Relaxed structures from a DFT study of Ru substituting for Cu at the coincidence interface of Al-terminated θ-CuAl2(001) with N-terminated WC-type TaN(0001)

They can include metastable forms and reference structures, such as a clean host or a free molecule. Learned potentials proposed many of the starting structures, and made any amorphous part.

A periodic cell (Al70Cu34N60RuTa45), relaxed in r2SCAN with the first 48 atoms held:
210
Lattice="6.0007 6.0007 0 -12.0015 6.0007 0 1.5852 -1.3009 23.6396" pbc="T T T"
Al -7.888 7.92 0.048
Al -6.101 5.564 0.121
Cu -2.649 1.955 0.207
Cu -4.348 3.861 0.344
Cu -5.014 10.534 0.313
Cu 1.982 3.506 0.373
Ta 2.414 3.296 19.545
Ta -8.792 6.501 19.523
Ta 0.441 1.294 19.583
Ta -2.379 2.1 19.61
Ta -5.167 2.895 19.628
Ta -8.007 3.704 19.608
Ta -0.363 4.107 19.622
Ta 4.445 5.267 19.611
Ta -6.003 5.741 19.588
Ta 1.62 6.073 19.624
Ta -3.972 7.672 19.572
Ta -6.811 8.509 19.629
Ta -4.737 10.483 19.587
Ta -3.17 4.881 19.679
Ta -1.151 6.881 19.659
N 3.539 2.09 20.931
N -4.884 4.519 20.934
N -5.588 7.357 20.91
N 1.65 0.088 20.95
N -1.157 0.886 21.026
N -3.944 1.644 20.988
N 0.851 2.896 20.973
N -1.916 3.66 20.967
N 5.71 4.121 21.015
N 2.834 4.846 21.013
N -7.643 5.353 20.952
N 0.045 5.705 20.963
N -2.757 6.54 20.968
N -3.585 9.213 20.992
N -0.752 8.518 21.182
Al 0.135 -0.305 21.998
Al -0.708 2.571 22.012
Al -6.489 4.3 21.966
Al 3.184 6.413 22.008
Al -2.411 8.03 22.04
Al -5.239 8.851 21.987
Al 2.431 3.262 22.124
Cu -4.394 6.072 22.137
Al -8.789 6.513 22.086
Al 0.871 7.958 22.419
Cu -2.256 4.601 22.759
Al 0.235 5.35 22.809
Cu -0.274 2.612 0.22
Cu 0.594 7.698 0.604
Cu 4.354 4.395 0.698
Cu -1.947 4.688 0.667
Cu -8.516 5.202 0.711
Cu -5.361 7.995 0.722
Al -10.37 6.843 1.028
Al 2.306 5.919 1.391
Al -3.887 6.037 1.699
Al -3.239 8.965 1.656
Al -1.049 0.725 1.789
Al -1.264 6.96 2.054
Al -5.926 3.81 2.236
Al 0.185 4.24 2.154
Al -3.048 2.77 2.325
Al -7.142 6.771 2.307
Al -8.891 8.757 2.414
Al -5.93 9.918 2.426
Cu 0.852 1.91 3.091
Cu -8.069 4.656 3.126
Cu -2.073 4.869 3.13
Cu 0.888 7.608 3.139
Cu 3.941 4.877 3.186
Cu -5.036 7.72 3.154
Al -9.171 6.78 4.341
Al -1.109 2.761 4.388
Al -4.21 3.837 4.444
Al 5.964 5.808 4.435
Al -3.043 6.837 4.378
Al 2.943 6.807 4.386
Al -4.11 9.831 4.396
Al -6.049 5.703 4.492
Al -0.041 5.719 4.546
Al -7.203 8.695 4.508
Al -1.136 8.703 4.467
Al 1.849 3.85 4.6
Cu -8.15 4.838 5.531
Cu -2.117 4.797 5.526
Cu -5.08 7.805 5.528
Cu 3.93 4.834 5.649
Cu 0.901 1.774 5.669
Cu 0.888 7.751 5.656
Al -3.049 2.789 6.576
Al -4.149 5.728 6.671
Al -3.057 8.786 6.713
Al -1.17 0.856 6.762
Al -0.062 3.721 6.845
Al -6.155 3.848 6.754
Al 1.95 5.672 6.827
Al -10.206 5.768 6.775
Al -1.18 6.769 6.814
Al -7.135 6.897 6.795
Al -6.179 9.743 6.77
Al 2.962 2.839 6.948
Cu -4.954 7.798 7.947
Cu -2.06 4.694 7.992
Cu -8.209 4.792 7.952
Al 0.982 7.774 8.217
Cu -4.331 4.066 8.645
Al 4.143 5.062 8.824
Al 0.448 1.374 8.923
Al -2.293 2.216 9.006
Ru -7.101 8.609 9.03
Al -5.031 10.464 8.977
Al -6.116 5.833 9.081
Al -3.286 6.467 9.118
Al -8.886 6.817 9.07
Cu -6.696 3.255 9.189
Cu 2.253 3.251 9.293
Cu -0.211 3.885 9.338
Cu 1.768 5.818 9.317
Cu -0.851 6.576 9.322
Cu -3.147 8.941 9.258
Al -5.215 8.878 11.122
Al 4.015 3.646 11.196
Al -9.203 4.887 11.155
Al 5.979 5.718 11.218
Al -7.211 6.942 11.217
Al -2.259 7.989 11.234
Al 1.993 1.686 11.295
Al -0.847 2.547 11.312
Al -6.322 4.116 11.34
Al 1.224 4.462 11.288
Al -1.53 5.198 11.256
Al 3.163 6.537 11.253
Al 0.504 7.248 11.259
Al -4.395 6.02 11.369
N -1.193 0.891 12.311
N 2.844 4.86 12.339
N -7.608 5.286 12.298
N -10.402 6.078 12.33
N -5.575 7.31 12.292
N -8.392 8.077 12.348
N -0.751 8.466 12.341
N -3.58 9.28 12.312
N -6.384 10.096 12.297
N 0.821 2.865 12.375
N -1.926 3.709 12.411
N -4.832 4.533 12.417
N 0.037 5.668 12.389
N -2.754 6.468 12.356
N 2.006 7.622 12.391
Ta 0.408 1.282 13.81
Ta -2.402 2.103 13.775
Ta -5.161 2.885 13.78
Ta 2.427 3.279 13.813
Ta -0.372 4.084 13.837
Ta -3.178 4.87 13.788
Ta 4.418 5.288 13.794
Ta -5.994 5.699 13.807
Ta 1.627 6.075 13.825
Ta -8.789 6.478 13.791
Ta -1.17 6.88 13.825
Ta -3.975 7.696 13.79
Ta -6.778 8.493 13.784
Ta -1.986 9.684 13.789
Ta -4.784 10.484 13.778
N 1.614 0.082 15.226
N -1.19 0.891 15.238
N -3.983 1.691 15.243
N 3.624 2.087 15.226
N 0.819 2.882 15.249
N -1.986 3.692 15.249
N 5.621 4.09 15.226
N -4.783 4.492 15.238
N 2.828 4.888 15.245
N -7.588 5.283 15.232
N -2.78 6.486 15.248
N -5.579 7.299 15.231
N -0.776 8.492 15.244
N -3.58 9.289 15.226
N 0.018 5.695 15.27
Ta 0.417 1.285 16.69
Ta -2.379 2.09 16.704
Ta -5.178 2.891 16.71
Ta 2.424 3.289 16.687
Ta -7.972 3.682 16.695
Ta -0.38 4.09 16.717
Ta -3.178 4.888 16.718
Ta 4.427 5.29 16.697
Ta -5.976 5.689 16.695
Ta 1.625 6.092 16.714
Ta -8.778 6.484 16.672
Ta -1.174 6.89 16.723
Ta -3.973 7.683 16.692
Ta -6.775 8.491 16.69
Ta -4.776 10.484 16.685
N 1.613 0.091 18.101
N -1.179 0.889 18.124
N -3.98 1.698 18.146
N 3.622 2.098 18.098
N 0.818 2.888 18.113
N 5.626 4.092 18.127
N 2.833 4.897 18.125
N -7.582 5.291 18.111
N -5.591 7.306 18.112
N -0.775 8.498 18.148
N -3.573 9.288 18.115
N -1.985 3.696 18.153
N -4.78 4.496 18.151
N 0.022 5.699 18.151
N -2.768 6.476 18.152

A periodic cell (Al70Cu34N60RuTa45), relaxed in r2SCAN with the first 48 atoms held:
210
Lattice="6.0007 6.0007 0 -12.0015 6.0007 0 1.5852 -1.3009 23.6396" pbc="T T T"
Al -7.888 7.92 0.048
Al -6.101 5.564 0.121
Cu -2.649 1.955 0.207
Cu -4.348 3.861 0.344
Cu -5.014 10.534 0.313
Cu 1.982 3.506 0.373
Ta 2.414 3.296 19.545
Ta -8.792 6.501 19.523
Ta 0.441 1.294 19.583
Ta -2.379 2.1 19.61
Ta -5.167 2.895 19.628
Ta -8.007 3.704 19.608
Ta -0.363 4.107 19.622
Ta 4.445 5.267 19.611
Ta -6.003 5.741 19.588
Ta 1.62 6.073 19.624
Ta -3.972 7.672 19.572
Ta -6.811 8.509 19.629
Ta -4.737 10.483 19.587
Ta -3.17 4.881 19.679
Ta -1.151 6.881 19.659
N 3.539 2.09 20.931
N -4.884 4.519 20.934
N -5.588 7.357 20.91
N 1.65 0.088 20.95
N -1.157 0.886 21.026
N -3.944 1.644 20.988
N 0.851 2.896 20.973
N -1.916 3.66 20.967
N 5.71 4.121 21.015
N 2.834 4.846 21.013
N -7.643 5.353 20.952
N 0.045 5.705 20.963
N -2.757 6.54 20.968
N -3.585 9.213 20.992
N -0.752 8.518 21.182
Al 0.135 -0.305 21.998
Al -0.708 2.571 22.012
Al -6.489 4.3 21.966
Al 3.184 6.413 22.008
Al -2.411 8.03 22.04
Al -5.239 8.851 21.987
Al 2.431 3.262 22.124
Cu -4.394 6.072 22.137
Al -8.789 6.513 22.086
Al 0.871 7.958 22.419
Cu -2.256 4.601 22.759
Al 0.235 5.35 22.809
Cu -0.265 2.598 0.24
Cu 0.591 7.691 0.61
Cu 4.338 4.393 0.692
Cu -1.956 4.675 0.667
Cu -8.524 5.17 0.697
Cu -5.389 7.978 0.732
Al -10.367 6.829 1.012
Al 2.297 5.91 1.381
Al -3.262 8.93 1.629
Al -3.901 6.023 1.701
Al -1.071 0.698 1.769
Al -1.289 6.931 2.048
Al 0.171 4.258 2.148
Al -5.945 3.762 2.225
Al -3.107 2.723 2.326
Al -7.178 6.742 2.301
Al -8.909 8.744 2.41
Al -5.982 9.865 2.417
Cu 0.796 1.902 3.033
Cu -8.096 4.607 3.099
Cu -2.112 4.831 3.124
Cu 3.911 4.859 3.199
Cu 0.851 7.546 3.157
Cu -5.071 7.687 3.16
Al -9.248 6.709 4.245
Al -1.168 2.72 4.367
Al -4.254 3.787 4.446
Al 5.915 5.763 4.415
Al -3.083 6.791 4.386
Al -4.141 9.784 4.376
Al -6.083 5.648 4.465
Al 2.888 6.744 4.453
Al -1.18 8.652 4.457
Al 1.802 3.826 4.565
Al -0.086 5.67 4.575
Al -7.279 8.65 4.552
Cu -2.164 4.747 5.521
Cu -8.182 4.772 5.502
Cu -5.127 7.759 5.527
Cu 0.826 1.735 5.583
Cu 3.901 4.769 5.688
Cu 0.838 7.697 5.665
Al -3.092 2.747 6.571
Al -6.21 3.805 6.746
Al -4.209 5.675 6.668
Al -10.196 5.783 6.67
Al -7.182 6.812 6.735
Al -3.121 8.766 6.736
Al -1.186 0.824 6.765
Al 2.849 2.696 6.828
Al -0.12 3.651 6.846
Al -1.252 6.721 6.811
Al -6.129 9.762 6.753
Al 1.914 5.485 6.957
Cu -5.075 7.778 7.941
Cu -2.144 4.66 7.996
Cu -8.271 4.799 7.956
Al 0.913 7.732 8.174
Cu -4.403 4.017 8.647
Al 4.169 5.068 8.824
Al 0.493 1.523 8.887
Al -4.946 10.631 8.948
Al -2.339 2.133 9.001
Al -8.817 6.912 9.016
Al -6.162 5.773 9.076
Al -3.366 6.458 9.094
Cu -6.772 3.219 9.2
Ru 2.332 3.292 9.222
Cu -6.939 8.673 9.169
Cu -0.27 3.952 9.335
Cu -0.918 6.572 9.323
Cu -3.242 8.922 9.268
Cu 1.862 5.961 9.381
Al 3.968 3.682 11.197
Al 1.26 4.464 11.25
Al -9.168 4.899 11.153
Al 5.979 5.745 11.191
Al -2.242 7.989 11.218
Al -5.165 8.909 11.168
Al 2.012 1.751 11.251
Al -0.829 2.56 11.301
Al -6.301 4.097 11.34
Al -1.524 5.205 11.271
Al 3.168 6.549 11.317
Al -7.18 6.916 11.251
Al 0.525 7.237 11.25
Al -4.383 6.024 11.372
N -1.181 0.902 12.315
N -7.591 5.282 12.305
N -10.38 6.102 12.292
N -5.558 7.319 12.296
N -8.36 8.083 12.337
N -0.741 8.467 12.343
N -3.563 9.293 12.32
N -6.379 10.103 12.282
N 0.825 2.881 12.376
N -1.917 3.713 12.414
N -4.823 4.538 12.418
N 2.849 4.884 12.375
N 0.052 5.673 12.388
N -2.745 6.477 12.354
N 2.009 7.64 12.416
Ta 0.422 1.291 13.802
Ta -2.391 2.113 13.783
Ta -5.153 2.891 13.787
Ta 2.437 3.288 13.811
Ta -0.361 4.09 13.835
Ta -3.169 4.876 13.79
Ta 4.431 5.296 13.8
Ta -5.983 5.704 13.811
Ta 1.634 6.082 13.834
Ta -8.779 6.488 13.784
Ta -1.161 6.885 13.825
Ta -3.964 7.702 13.794
Ta -6.766 8.502 13.785
Ta -1.976 9.689 13.792
Ta -4.774 10.498 13.77
N 1.623 0.089 15.221
N -1.18 0.898 15.239
N -3.976 1.698 15.25
N 3.633 2.093 15.224
N 0.827 2.888 15.247
N 5.631 4.097 15.225
N -4.776 4.498 15.241
N 2.837 4.893 15.248
N -7.582 5.289 15.231
N -2.773 6.491 15.248
N -5.571 7.305 15.233
N -0.769 8.496 15.246
N -3.573 9.297 15.226
N -1.978 3.697 15.251
N 0.023 5.7 15.272
Ta 0.424 1.289 16.688
Ta -2.373 2.094 16.706
Ta -5.173 2.894 16.712
Ta 2.43 3.293 16.687
Ta -7.967 3.686 16.696
Ta -0.375 4.094 16.717
Ta -3.173 4.892 16.72
Ta 4.433 5.294 16.699
Ta -5.971 5.693 16.696
Ta 1.63 6.096 16.717
Ta -8.773 6.489 16.67
Ta -1.17 6.893 16.724
Ta -3.968 7.687 16.693
Ta -6.769 8.495 16.69
Ta -4.771 10.489 16.683
N 1.616 0.093 18.1
N -1.176 0.891 18.124
N -3.978 1.701 18.147
N 3.625 2.1 18.097
N 0.821 2.89 18.113
N 5.63 4.094 18.127
N 2.837 4.899 18.126
N -7.58 5.294 18.11
N -5.589 7.309 18.112
N -0.772 8.5 18.149
N -3.571 9.291 18.115
N -1.982 3.698 18.154
N -4.777 4.498 18.152
N 0.025 5.701 18.151
N -2.765 6.479 18.152

A periodic cell (Al70Cu34N60RuTa45), relaxed in r2SCAN with the first 48 atoms held:
210
Lattice="6.0007 6.0007 0 -12.0015 6.0007 0 1.5852 -1.3009 23.6396" pbc="T T T"
Al -7.888 7.92 0.048
Al -6.101 5.564 0.121
Cu -2.649 1.955 0.207
Cu -4.348 3.861 0.344
Cu -5.014 10.534 0.313
Cu 1.982 3.506 0.373
Ta 2.414 3.296 19.545
Ta -8.792 6.501 19.523
Ta 0.441 1.294 19.583
Ta -2.379 2.1 19.61
Ta -5.167 2.895 19.628
Ta -8.007 3.704 19.608
Ta -0.363 4.107 19.622
Ta 4.445 5.267 19.611
Ta -6.003 5.741 19.588
Ta 1.62 6.073 19.624
Ta -3.972 7.672 19.572
Ta -6.811 8.509 19.629
Ta -4.737 10.483 19.587
Ta -3.17 4.881 19.679
Ta -1.151 6.881 19.659
N 3.539 2.09 20.931
N -4.884 4.519 20.934
N -5.588 7.357 20.91
N 1.65 0.088 20.95
N -1.157 0.886 21.026
N -3.944 1.644 20.988
N 0.851 2.896 20.973
N -1.916 3.66 20.967
N 5.71 4.121 21.015
N 2.834 4.846 21.013
N -7.643 5.353 20.952
N 0.045 5.705 20.963
N -2.757 6.54 20.968
N -3.585 9.213 20.992
N -0.752 8.518 21.182
Al 0.135 -0.305 21.998
Al -0.708 2.571 22.012
Al -6.489 4.3 21.966
Al 3.184 6.413 22.008
Al -2.411 8.03 22.04
Al -5.239 8.851 21.987
Al 2.431 3.262 22.124
Cu -4.394 6.072 22.137
Al -8.789 6.513 22.086
Al 0.871 7.958 22.419
Cu -2.256 4.601 22.759
Al 0.235 5.35 22.809
Cu -0.268 2.605 0.234
Cu 0.584 7.694 0.6
Cu 4.336 4.4 0.691
Cu -1.966 4.695 0.656
Cu -8.521 5.174 0.699
Cu -5.387 7.984 0.729
Al -10.358 6.833 1.013
Al 2.305 5.924 1.403
Al -3.271 8.941 1.641
Al -3.91 6.039 1.7
Al -1.056 0.705 1.76
Al -1.298 6.96 2.037
Al 0.159 4.306 2.108
Al -5.963 3.79 2.214
Al -3.084 2.751 2.32
Al -7.173 6.749 2.293
Al -8.888 8.77 2.404
Al -5.976 9.883 2.414
Cu 0.813 1.959 3.01
Cu -8.101 4.623 3.104
Cu -2.115 4.865 3.113
Cu 0.852 7.596 3.13
Cu 3.926 4.876 3.209
Cu -5.08 7.705 3.166
Al -9.235 6.725 4.228
Al -1.156 2.772 4.346
Al -4.251 3.838 4.425
Al 5.946 5.807 4.382
Al -3.087 6.82 4.388
Al 2.911 6.797 4.407
Al -4.136 9.794 4.372
Al 1.825 3.904 4.549
Al -6.104 5.677 4.478
Al -0.105 5.733 4.54
Al -7.278 8.669 4.542
Al -1.19 8.684 4.461
Cu -8.204 4.801 5.512
Cu -2.163 4.785 5.518
Cu -5.139 7.783 5.531
Cu 0.861 1.809 5.55
Cu 0.831 7.764 5.639
Cu 3.925 4.808 5.705
Al -3.117 2.793 6.565
Al -1.16 0.922 6.666
Al -4.22 5.699 6.662
Al -10.214 5.846 6.687
Al -7.225 6.852 6.742
Al -6.097 9.781 6.714
Al -0.125 3.748 6.8
Al -6.22 3.828 6.752
Al 1.879 5.704 6.786
Al -1.254 6.742 6.813
Al -3.118 8.767 6.756
Al 2.822 2.757 6.858
Cu -8.289 4.813 7.94
Cu -5.094 7.787 7.937
Cu -2.165 4.624 8.011
Al 0.882 7.771 8.232
Al 4.081 4.96 8.482
Cu -4.452 4.076 8.65
Al 0.428 1.488 8.896
Al -2.406 1.972 8.945
Al -8.873 6.877 9.03
Al -5.057 10.664 8.956
Al -6.195 5.797 9.068
Al -3.336 6.496 9.079
Cu -6.858 3.232 9.192
Cu -6.975 8.67 9.184
Cu 2.32 3.213 9.283
Cu -0.236 3.932 9.31
Ru 1.995 5.94 9.34
Cu -0.894 6.499 9.313
Cu -3.341 8.983 9.306
Al 0.04 -0.251 11.24
Al 3.982 3.673 11.204
Al -9.148 4.862 11.155
Al -7.186 6.911 11.246
Al 0.567 7.205 11.21
Al -2.209 7.965 11.184
Al -5.16 8.909 11.18
Al 2.014 1.712 11.287
Al -0.81 2.569 11.287
Al -6.297 4.085 11.329
Al 1.243 4.507 11.253
Al -1.524 5.204 11.277
Al -4.385 6.025 11.356
Al 3.125 6.544 11.358
N -1.186 0.893 12.273
N -7.591 5.281 12.304
N -10.367 6.088 12.316
N -2.747 6.476 12.348
N -5.563 7.32 12.287
N -8.364 8.081 12.339
N -0.737 8.46 12.336
N -3.569 9.296 12.342
N -6.38 10.107 12.276
N 0.841 2.881 12.363
N -1.916 3.704 12.406
N -4.824 4.538 12.41
N 2.855 4.854 12.39
N 0.044 5.674 12.406
N 2.001 7.642 12.446
Ta 0.419 1.29 13.804
Ta -2.392 2.11 13.784
Ta -5.155 2.887 13.786
Ta 2.436 3.282 13.819
Ta -0.363 4.086 13.835
Ta -3.171 4.873 13.785
Ta 4.43 5.292 13.801
Ta -5.983 5.701 13.807
Ta 1.63 6.077 13.845
Ta -8.777 6.483 13.792
Ta -1.163 6.883 13.823
Ta -3.964 7.699 13.791
Ta -6.767 8.499 13.786
Ta -1.975 9.684 13.791
Ta -4.772 10.494 13.782
N 1.622 0.088 15.225
N -1.182 0.895 15.238
N 3.633 2.09 15.228
N 0.826 2.884 15.248
N -1.98 3.694 15.249
N 5.629 4.095 15.227
N -4.777 4.496 15.238
N -7.581 5.286 15.232
N -2.774 6.488 15.246
N -5.571 7.303 15.232
N -0.77 8.494 15.246
N -3.573 9.293 15.228
N -3.976 1.696 15.253
N 2.838 4.889 15.253
N 0.021 5.697 15.274
Ta 0.423 1.288 16.69
Ta -2.374 2.092 16.707
Ta -5.173 2.893 16.712
Ta 2.43 3.29 16.69
Ta -7.967 3.684 16.696
Ta -0.376 4.092 16.718
Ta -3.174 4.891 16.718
Ta 4.433 5.292 16.701
Ta -5.971 5.691 16.695
Ta 1.629 6.094 16.721
Ta -8.772 6.487 16.673
Ta -1.171 6.892 16.723
Ta -3.968 7.685 16.692
Ta -6.769 8.493 16.691
Ta -4.771 10.487 16.686
N 1.615 0.092 18.101
N -1.176 0.89 18.125
N -3.978 1.7 18.148
N 3.625 2.099 18.098
N 0.82 2.889 18.113
N 5.629 4.093 18.128
N 2.836 4.898 18.127
N -7.579 5.293 18.111
N -5.589 7.307 18.111
N -0.773 8.499 18.149
N -3.571 9.29 18.115
N -1.983 3.697 18.153
N -4.778 4.497 18.151
N 0.024 5.7 18.151
N -2.766 6.478 18.152

A periodic cell (Al70Cu34N60RuTa45), relaxed in r2SCAN with the first 48 atoms held:
210
Lattice="6.0007 6.0007 0 -12.0015 6.0007 0 1.5852 -1.3009 23.6396" pbc="T T T"
Al -7.888 7.92 0.048
Al -6.101 5.564 0.121
Cu -2.649 1.955 0.207
Cu -4.348 3.861 0.344
Cu -5.014 10.534 0.313
Cu 1.982 3.506 0.373
Ta 2.414 3.296 19.545
Ta -8.792 6.501 19.523
Ta 0.441 1.294 19.583
Ta -2.379 2.1 19.61
Ta -5.167 2.895 19.628
Ta -8.007 3.704 19.608
Ta -0.363 4.107 19.622
Ta 4.445 5.267 19.611
Ta -6.003 5.741 19.588
Ta 1.62 6.073 19.624
Ta -3.972 7.672 19.572
Ta -6.811 8.509 19.629
Ta -4.737 10.483 19.587
Ta -3.17 4.881 19.679
Ta -1.151 6.881 19.659
N 3.539 2.09 20.931
N -4.884 4.519 20.934
N -5.588 7.357 20.91
N 1.65 0.088 20.95
N -1.157 0.886 21.026
N -3.944 1.644 20.988
N 0.851 2.896 20.973
N -1.916 3.66 20.967
N 5.71 4.121 21.015
N 2.834 4.846 21.013
N -7.643 5.353 20.952
N 0.045 5.705 20.963
N -2.757 6.54 20.968
N -3.585 9.213 20.992
N -0.752 8.518 21.182
Al 0.135 -0.305 21.998
Al -0.708 2.571 22.012
Al -6.489 4.3 21.966
Al 3.184 6.413 22.008
Al -2.411 8.03 22.04
Al -5.239 8.851 21.987
Al 2.431 3.262 22.124
Cu -4.394 6.072 22.137
Al -8.789 6.513 22.086
Al 0.871 7.958 22.419
Cu -2.256 4.601 22.759
Al 0.235 5.35 22.809
Cu -0.269 2.592 0.237
Cu 0.585 7.691 0.604
Cu 4.344 4.388 0.703
Cu -1.96 4.683 0.664
Cu -8.518 5.145 0.702
Cu -5.388 7.975 0.742
Al -10.36 6.819 1.014
Al 2.296 5.911 1.385
Al -3.264 8.914 1.646
Al -3.907 6.029 1.709
Al -1.074 0.704 1.787
Al -1.293 6.934 2.049
Al 0.16 4.25 2.141
Al -5.975 3.764 2.221
Al -3.112 2.731 2.322
Al -7.177 6.713 2.307
Al -8.894 8.725 2.414
Al -5.971 9.862 2.429
Cu 0.816 1.896 3.041
Cu -8.12 4.591 3.129
Cu -2.127 4.838 3.121
Cu 0.844 7.562 3.144
Cu 3.909 4.844 3.203
Cu -5.089 7.674 3.188
Al -1.167 2.72 4.338
Al -9.235 6.681 4.258
Al 5.916 5.758 4.417
Al -3.097 6.791 4.408
Al 2.896 6.751 4.408
Al -4.152 9.754 4.415
Al -4.271 3.787 4.451
Al -6.114 5.628 4.508
Al -0.105 5.685 4.543
Al -1.18 8.653 4.481
Al 1.794 3.832 4.563
Al -7.274 8.632 4.557
Cu -2.168 4.743 5.511
Cu 0.837 1.737 5.586
Cu -8.202 4.745 5.556
Cu -5.144 7.745 5.56
Cu 3.887 4.756 5.693
Cu 0.847 7.696 5.66
Al -3.092 2.734 6.564
Al -1.185 0.824 6.729
Al -4.229 5.633 6.699
Al -10.222 5.78 6.689
Al -6.254 3.74 6.834
Al -0.153 3.664 6.791
Al 1.869 5.58 6.836
Al -7.228 6.785 6.771
Al -1.248 6.756 6.817
Al -3.154 8.719 6.819
Al -6.173 9.721 6.801
Al 2.816 2.731 6.877
Cu -2.131 4.629 7.965
Cu -8.367 4.762 8.03
Cu -5.154 7.655 7.967
Al 0.977 7.694 8.223
Cu -4.337 3.96 8.694
Al 4.195 5.108 8.802
Al 0.499 1.508 8.89
Al -2.278 2.141 8.976
Al -8.843 6.908 9.019
Al -5.016 10.699 8.953
Al -6.193 5.569 9.069
Al -3.259 6.487 9.066
Cu -6.983 8.704 9.171
Ru -0.854 8.992 9.247
Cu 2.37 3.276 9.284
Cu -0.206 3.895 9.3
Cu 1.857 5.789 9.311
Cu -0.803 6.329 9.29
Cu -3.479 8.913 9.328
Al -9.129 4.865 11.133
Al 4 3.689 11.225
Al 5.991 5.759 11.212
Al -7.172 6.914 11.225
Al 0.509 7.339 11.185
Al -2.262 8.046 11.243
Al -5.183 8.916 11.195
Al 2.006 1.714 11.277
Al -0.828 2.549 11.288
Al -6.29 4.056 11.322
Al 1.224 4.498 11.268
Al -1.548 5.208 11.294
Al -4.389 6.032 11.333
Al 3.152 6.556 11.269
N -1.187 0.901 12.301
N 2.848 4.878 12.347
N -7.587 5.288 12.298
N -10.374 6.088 12.301
N -2.749 6.491 12.338
N -5.563 7.321 12.286
N -8.366 8.088 12.33
N -3.56 9.297 12.331
N -6.371 10.109 12.287
N 0.834 2.884 12.359
N -1.916 3.707 12.4
N -4.826 4.547 12.41
N 0.045 5.697 12.367
N 2.002 7.639 12.387
N -0.758 8.472 12.417
Ta 0.42 1.295 13.8
Ta -2.394 2.113 13.771
Ta -5.153 2.895 13.789
Ta 2.434 3.291 13.808
Ta -7.973 3.692 13.801
Ta -0.364 4.095 13.826
Ta -3.173 4.879 13.782
Ta 4.427 5.301 13.794
Ta -5.983 5.707 13.803
Ta 1.629 6.089 13.818
Ta -8.778 6.49 13.782
Ta -1.163 6.891 13.828
Ta -3.966 7.702 13.794
Ta -6.769 8.503 13.786
Ta -4.771 10.499 13.776
N 1.622 0.093 15.22
N -1.182 0.9 15.233
N -3.975 1.699 15.242
N 3.631 2.096 15.222
N 0.826 2.891 15.241
N -1.979 3.699 15.242
N 5.629 4.1 15.223
N -4.775 4.501 15.238
N 2.834 4.897 15.241
N -7.581 5.294 15.232
N -2.775 6.492 15.247
N -5.572 7.307 15.231
N -3.575 9.298 15.229
N 0.023 5.702 15.266
N -0.769 8.498 15.253
Ta 0.422 1.292 16.687
Ta -2.374 2.095 16.701
Ta -5.172 2.896 16.712
Ta 2.429 3.295 16.685
Ta -7.967 3.688 16.698
Ta -0.376 4.095 16.713
Ta -3.173 4.893 16.717
Ta 4.431 5.296 16.696
Ta -5.971 5.695 16.694
Ta 1.629 6.097 16.712
Ta -8.774 6.491 16.67
Ta -1.17 6.894 16.724
Ta -3.969 7.688 16.693
Ta -6.77 8.497 16.689
Ta -4.772 10.491 16.684
N 1.615 0.095 18.099
N -1.176 0.892 18.122
N -3.977 1.701 18.145
N 3.624 2.101 18.097
N 0.82 2.891 18.111
N 5.628 4.095 18.126
N 2.835 4.9 18.124
N -7.58 5.296 18.11
N 0.025 5.701 18.15
N -5.59 7.31 18.111
N -0.772 8.501 18.149
N -3.572 9.292 18.116
N -1.982 3.698 18.151
N -4.777 4.499 18.151
N -2.766 6.479 18.152
